Compound & Symmetry & Case & Method & Remark & Result \\
\hline
EtNH2 adsorbed on bare Si(100), with buckled dimers (p(2×2)) & - & coverage 0.85 per nm², intact & HSE06-D3//r2SCAN+rVV10 & the same calculation in r2SCAN+rVV10 missed its lab check & adsorption energy, defined as E(adsorbate/surface) − E(surface) − E(free adsorbate) -2.05 eV \\
the reaction MoO2Cl* → MoO2* + Cl* on Mo(321) & - & - & harmonic transition-state theory on RPBE//rev-vdW-DF2 & - & log₁₀ of the forward rate constant k$_f$ (s⁻¹) at 200 °C 10.4; log₁₀ of the forward rate constant k$_f$ (s⁻¹) at 300 °C 10.8; log₁₀ of the forward rate constant k$_f$ (s⁻¹) at 400 °C 11.0; log10 of the reverse rate constant in s⁻¹ at 300 °C, per site at unit coverages 1.1 \\
Al-doped m-HfO$_2$ (P21/c), 18.8 cat% Al, with 4.69% compensating O vacancies & - & stress-free, one quasi-random Hf26Al6O61 cell & HSE06 on r2SCAN+rVV10 geometries & not checked against measurements; the polar phase is strongly distorted & energy difference from the polar Pca2_1 phase, E − E(Pca2_1) -101.7 meV per formula unit \\
polar orthorhombic (Pca21) Hf0.5Zr0.5O2 with Gd on 6.25% of the cation sites and compensating vacancies on 1.56% of the O sites & - & clamped to the polar phase's (001) plane at +3% biaxial strain, in its own lowest orientation, one quasi-random Hf15Zr15Gd2O63 cell & r2SCAN+rVV10 & - & mean Gd charge state from Bader partitioning, positive for electron loss 2.20 e; mean Hf charge state from Bader partitioning, positive for electron loss 2.73 e; mean Zr charge state from Bader partitioning, positive for electron loss 2.68 e; mean O charge state from Bader partitioning, positive for electron loss -1.36 e \\
aqueous conversion of [Ce(C3H2O4)(OH)(H2O)6] (square antiprismatic, doublet, ligand bound by 1 carboxyl O) to [Ce(C3H2O4)(OH)(H2O)6] (dodecahedral, doublet, ligand bound by 1 carboxyl O) & - & ligand, in any protonation state: malonate & ωB97M-V/SMD//B3LYP-D4 with 12 explicit outer waters and a learned potential's vibrations & not checked against measurements; unsure by about 10 kJ/mol & standard Gibbs energy change (ΔG°, 25 °C) 29.0 kJ/mol \\
three-step thermal ALD of WSi$_2$ with W(CO)$_6$, SiH$_4$ and H$_2$ pulses, in that order, on Si-terminated tetragonal WSi$_2$(112) & - & doses: 10 Pa for 2 s then 100 Pa for 10 s then 100 Pa for 10 s, with 5 s purges & a mean-field microkinetic model on optB88-vdW//rev-vdW-DF2 (worse than guessing on published processes) & this model missed its lab check; growth from the precursor alone may be false; the model has no sink for the precursor's carbon, so any that stays limits growth; saturation is unsure, as dense layers rebuild the surface; no growth of WSi2, with solid SiC favoured; that may be false, as this functional puts deposition too far uphill & net growth per cycle of silicon at a deposition temperature of 100 °C 0.00 atoms/nm²; net growth per cycle of tungsten at a deposition temperature of 100 °C 0.00 atoms/nm²; net growth per cycle of silicon at a deposition temperature of 200 °C 0.068 atoms/nm²; net growth per cycle of tungsten at a deposition temperature of 200 °C 0.034 atoms/nm² \\
vacuum-separated HfO$_2$ (011) slab containing 5 cation layers and constructed from the monoclinic structure (space group P21/c) & - & bare & HSE06 on r2SCAN+rVV10 geometries & not checked against measurements; the k-mesh can miss a band edge & E$_{vac}$ − E$_{VBM}$ at the surface with the higher E$_{vac}$ 7.29 eV; ionisation energy on the lower-vacuum-level side 6.67 eV; electron affinity χ on the side with the higher vacuum level 2.28 eV; electron affinity E$_{ea}$ of the termination with the lower vacuum energy 1.66 eV; calculated band gap (counting any surface states) 5.0 eV \\
CH2CHNH2 adsorbed on Al/Ni-terminated NiAl(110) & - & - & optB88-vdW//rev-vdW-DF2 & the same calculation in rev-vdW-DF2 missed its lab check on binding energies & adsorption Gibbs free energy ΔG$_{ads}$(T, p) at T = 200 °C and p = 10 Pa, harmonic approximation 0.56 eV; adsorption Gibbs free energy ΔG$_{ads}$(T, p) at T = 300 °C and p = 10 Pa, harmonic approximation 0.83 eV; adsorption Gibbs free energy ΔG$_{ads}$(T, p) at T = 400 °C and p = 10 Pa, harmonic approximation 1.10 eV \\
interstitial H in non-crystalline Ga-Zn oxide of metal ratio Ga:Zn = 1:1 & - & mean over samples & r2SCAN + transition-state theory & a learned potential made the glass; the activation energy is too high, to judge by measurements & log10 of the defect diffusion coefficient in cm²/s at 100 °C, with the Fermi level at the CBM and trapping at charge -1 -16.7; log10 of the defect diffusion coefficient in cm²/s at 200 °C, with the Fermi level at the CBM and trapping at charge -1 -13.5; log10 of the defect diffusion coefficient in cm²/s at 300 °C, with the Fermi level at the CBM and trapping at charge -1 -11.4; log10 of the defect diffusion coefficient in cm²/s at 400 °C, with the Fermi level at the CBM and trapping at charge -1 -9.9 \\
intermediate in the aqueous cleavage of the Si-H bond of SiH(SiH3)2-H (a cluster model of silicon) by HF2⁻ & - & 3 further explicit waters, etchant at 1 mol/L, associative path; at this point: adduct & B3LYP-D4/C-PCM & - & Si–H_LG distance (LG: leaving group) 1.492 Å; new Si–F bond length 1.928 Å; angle θ between the newly formed bond and the bond to the leaving group (LG) 86 ° \\
amorphous SiO2 with 4.1 Si-CH3 per nm² & - & Cl atom (bonded to Ta; Cl-Ta 2.31 Å; one of 4 alike) of intact adsorbed TaCl5, coverage 0.69 per nm² & r2SCAN on r2SCAN+rVV10 geometries & one small patch, and a learned potential made the glass & net Bader charge of the chlorine atom in the ground state -0.52 e; Bader charge of Cl with the core hole (hole charge included) 0.09 e; Bader electron gain ΔN of the adsorbate in response to core ionization (overestimates the transferred charge) 0.08; range (max − min) of Cl 2p3/2 shifts over like atoms in the initial-state approximation 0.05 eV \\
Al at the coincidence interface of Mo(110) with Ti-terminated TiN(111) & - & one solute atom per 0.98 nm², matched at 14:13 surface cells, rotated by 0.8°, TiN strained by 0.2% and -2.7% & DFT (PBEsol) & the same calculation in r2SCAN missed its lab check; an idealized interface, with no sites tried inside the TiN & Δ(2γ_int) per solute atom in the Rice-Wang model, solute on the TiN fracture surface (negative = embrittling) 0.68 eV \\
AlH(CH$_3$) on Al-terminated RuAl(100) with 16.7 O atoms per nm² preadsorbed & - & 1.07 nm² cell & r2SCAN+rVV10//rev-vdW-DF2 & the same calculation in rev-vdW-DF2 missed its lab check on clean surfaces; the surface itself rearranges; the layer rearranges into a lower form than its reference; an adsorbed state may be short-lived & energy of formation from Al(s) and CH$_4$(g) -2.84 eV \\
wurtzite Al0.67Sc0.33N with Mg on 8.33% of the cation sites and Hf on 8.33% of the cation sites & - & stress-free, one quasi-random Al24Sc16Hf4Mg4N48 cell, single domain & r2SCAN+rVV10 & this method missed its lab check & 33 component of the piezoelectric strain tensor d 72.6 pm/V; 31 component of the piezoelectric strain tensor d -24.5 pm/V; 15 component of the piezoelectric strain tensor d -1.6 pm/V; d$_{33}$,f of a substrate-clamped film along the c axis 24.58 pm/V \\
non-crystalline Al$_2$O$_3$ with 7.2 surface OH groups per square nanometer & - & reaction [C2F3O2]* + MoO2Cl2 → Cl* + [C2F3O2]MoO2Cl* at a full inhibitor layer of CF3COOH (bound by CF3COOH + OH* → C2O2F3* + H2O; 3.6 per nm²), 1.11 nm² cell, gas at 10 Pa & transition-state theory on HSE06-D3(BJ)//r2SCAN+rVV10 & not checked against measurements; a chelated product may be lower; one patch of a glass that a learned potential made; other bonds change too; the product can fall back, so it assumes a further step that takes 1 s; the slab has a lower form; with estimated vibrations & lg(r$_{net}$ / s⁻¹) per site, competing pathways excluded, T = 250 °C -16.8; lg(r$_{net}$ / s⁻¹) per site, competing pathways excluded, T = 400 °C -16.1; lg(r$_{net}$ / s⁻¹) per site, competing pathways excluded, T = 550 °C -15.7 \\
two-atom system of uncharged Xe and Au in free space & - & lowest electronic state found, head-on collision, by centre-of-mass energy & scalar-relativistic MP2 & not checked against measurements & distance of closest approach r$_0$ at E = 1 eV 2.300 Å; distance of closest approach r$_0$ at E = 3 eV 2.087 Å; distance of closest approach r$_0$ at E = 10 eV 1.828 Å; distance of closest approach r$_0$ at E = 30 eV 1.575 Å; distance of closest approach r$_0$ at E = 100 eV 1.290 Å; distance of closest approach r$_0$ at E = 300 eV 1.041 Å \\
amorphous In-Ga-Zn oxide (In:Ga:Zn = 10:1:1) & - & O atom (bonded to 3 In and 1 Ga; 2.76 Å from the defect) at an O vacancy holding one H (charge +1; as H on metal; the missing O was bonded to 4 In; nearest metals In at 2.0 Å, In at 2.3 Å, In at 2.6 Å, In at 2.7 Å and Ga at 3.4 Å) & HSE06 on r2SCAN geometries & such values missed their lab check; a learned potential made the glass; the sign means little, as η is near 1 & ¹⁷O QCC (C_Q) 2.23 MHz \\
gaseous NbO2F & - & name: fluorodioxoniobium & ωB97M-V without VV10//ωB97X-D3(BJ) & not checked against measurements & electronic contribution to the mean static polarizability 5.82 Å^3 \\
wurtzite AlN & P63mc & Y on Al's site next to a vacancy of Al, net spin 3 μB at charge 0 and 2 μB at charge -1 & HISS & the spin is unsure; this method missed its lab check & charge-state transition level (0/-) referenced to the VBM 2.23 eV; charge-state transition level (0/-) under the CBM 4.39 eV \\
amorphous In-Zn oxide (In:Zn = 1:3) & - & Zn atom (neighbours O at 1.95, 1.98 and 2.01 Å; nearest metal Zn at 2.88 Å; 1.91 Å from the defect) with the most spin in its sphere at an O vacancy (charge +1; the missing O was bonded to 4 Zn; nearest metals Zn at 1.9 Å, Zn at 2.1 Å, Zn at 2.3 Å, Zn at 2.4 Å and Zn at 3.4 Å) & LAK on r2SCAN geometries & not checked against measurements; a learned potential made the glass; the structure isn't a minimum in HSE06; it may ionize in a larger cell; the isotropic part lacks core polarization; this form is never the stable one in HSE06 & isotropic HFCC of ⁶⁷Zn 270 MHz; principal value of A(⁶⁷Zn) with the smallest magnitude 260 MHz; intermediate-magnitude ⁶⁷Zn A-tensor principal component 262 MHz; ⁶⁷Zn hyperfine principal value (largest in magnitude) 287 MHz \\
C$_2$H$_4$ adsorbed on Si-terminated IrSi(011) (axes b < a < c) & - & - & rev-vdW-DF2 & - & smallest bond length between C of the adsorbate and Si of the surface 1.89 Å; smallest bond length between C of the adsorbate and Ir of the surface 2.20 Å; carbon–hydrogen bond length in the adsorbate 1.10 Å; r(C–C) within the adsorbate 1.53 Å \\
O_i in a-In-Ga-Zn-O (In:Ga:Zn = 5:1:3) & - & at a site where it rests at charge 0 as a peroxide ion, with O bonded to Zn at 2.02 Å, Zn at 2.10 Å, In at 2.23 Å, and O bonded to Zn at 2.00 Å, In at 2.31 Å, Fermi level at the conduction band minimum, against ½O2 & HSE06 hybrid DFT & a learned potential made the glass; not checked against measurements, and a related check on crystals missed; one site in one model & ΔE$_f$ (charge 0) 0.69 eV; ΔE$_f$ (charge -2) -1.01 eV \\
bare Cu(111) & - & reaction nPrCOOH → C4H7O2* + H* (by C-H scission; nPrCOOH = butanoic acid), 0.88 nm² cell & r2SCAN+rVV10 & not checked against measurements & ΔE$_{rxn}$ (separated reactants → adsorbed products, surface annealed) -0.32 eV \\
heterostructure of monolayer PtS$_2$ on polar monolayer CuInP$_2$S$_6$ & - & √3×√3 on 1×1 cells, rotated by 30°, the polar layer strained to fit, the polar layer's dipole towards PtS2, which lies on its side with the Cu & r2SCAN+rVV10 & not checked against measurements & conduction band offset ΔE$_c$ (PtS$_2$ minus polar layer) -0.692 eV; PtS$_2$ CBM referenced to the vacuum level on the polar-layer side -5.045 eV \\
gaseous Zn(Me-amd)2 & - & name: bis(N,N'-dimethylacetamidinato)zinc & ωB97M-V//ωB97X-D3(BJ) & - & N 2p character of the orbital vacated on vertical ionization 87 %; H 1s character of the orbital vacated on vertical ionization 10 %; root-mean-square (RMS) radius of the orbital from which the electron is removed in vertical ionization 1.8 Å \\
monolayer phosphorene (free-standing) containing H_P & - & - & r2SCAN+rVV10 & not checked against measurements & formation energy when neutral (from H2 gas and black P) 0.96 eV; formation energy when neutral (with P from the monolayer itself and the rest from the elements) 1.05 eV \\
Si0.5Ge0.5(100), with OH on each dimer's Si and H on its Ge, on alternate sides of the row & - & etch step (*Ge)(*GeH)(*Si)Si(OH) + H2O(g) → (*Ge)(*GeH)Si(OH)2 + *SiH (H2O breaking the Si-Si back bond), at the Si that starts bonded to O at 1.66, Si at 2.36, Ge at 2.40 and Ge at 2.47 Å, whose 2.36 Å bond breaks, 1.22 nm² cell & transition-state theory on HSE06-D3(BJ)//r2SCAN+rVV10 & r2SCAN+rVV10 missed its lab check on barriers; one random arrangement of the alloy & decadic logarithm of the barrier-crossing frequency per vacant site in s⁻¹ from the gas at 1 Torr and 25 °C -16.6; decadic logarithm of the barrier-crossing frequency per vacant site in s⁻¹ from the gas at 1 Torr and 250 °C -8.8; decadic logarithm of the barrier-crossing frequency per vacant site in s⁻¹ from the gas at 1 Torr and 600 °C -4.6; log10 k (k in s⁻¹, reaction from the adsorbed state, 25 °C) -15.6; log10 k (k in s⁻¹, reaction from the adsorbed state, 250 °C) -3.7; log10 k (k in s⁻¹, reaction from the adsorbed state, 600 °C) 2.6 \\
the reaction CN* → C* + N* on Si-terminated TaSi2(10-12) & - & - & rev-vdW-DF2 & not checked against measurements; the surface itself rearranges & ΔE$_{rxn}$ (species adsorbed separately) -0.56 eV \\
hafnon (hafnium orthosilicate) & - & Mg incorporated on the Hf sublattice (Mg$_{\mathrm{Hf}}$) & r2SCAN with HSE06 band edges + a polaron self-interaction correction & a charge may not be stable; such peaks were too low in GaN & PL peak position for radiative electron capture by the -1 charge state 4.45 eV \\
Si–H bond cleavage in Si(OH)F$_2$-H by HF in aqueous solution & - & 3 further explicit waters, etchant at 1 mol/L, associative path & ωB97M-V/C-PCM//B3LYP-D4 & this method missed its lab check & ΔG(separated reactants → reactant complex) at 25 °C 19.5 kJ/mol; free energy of TS1 (Si–F formation with H transfer) relative to the isolated reactants at 25 °C 36.3 kJ/mol; Gibbs free energy of the intermediate (adduct) relative to the separated reactants at 25 °C 25.4 kJ/mol; G$_{rel}$ of TS2 (Si-H scission, 2 H transfers, T = 25 °C, isolated reactants as zero) 68.3 kJ/mol; relative free energy of the product complex (PC) at 25 °C, with the sum of the isolated reactants set to zero -59.4 kJ/mol \\
Ge(GeH$_3$)(OH)$_2$-H oxidation at the Ge-H bond (Ge cluster model, oxidant: HO$_2$⁻, solvent: water) & - & 3 further explicit waters, etchant at 1 mol/L, an alternative to the lowest path found, one-step oxidation & LC-ωPBE-D3(BJ)/SMD//B3LYP-D4 & this method missed its lab check; ωB97M-V's barriers for Ge and SiGe are far above those from measured etch rates & largest free energy barrier at 25 °C measured from the reactants or any preceding minimum 155.0 kJ/mol \\
ZnF$_2$* → ZnF* + F* on W(110) & - & - & harmonic transition-state theory on rev-vdW-DF2 & this method missed its lab check on barriers; an adsorbate has partly split; no saddle, as the path falls straight to the products & log₁₀ of the forward rate constant k$_f$ (s⁻¹) at 200 °C 12.0; log₁₀ of the forward rate constant k$_f$ (s⁻¹) at 300 °C 12.0; log₁₀ of the forward rate constant k$_f$ (s⁻¹) at 400 °C 12.0 \\